Simulation summary

| Formula | Space group | System | Method | Calculated band gap [eV] |
|---|---|---|---|---|
| K2TeBr4I2 | I4/m | -3% biaxial strain in the (001) plane | mTASK | 2.57 |
| HgAt2 | P42/nmc | - | r2SCAN+D3(BJ) | 0.68 |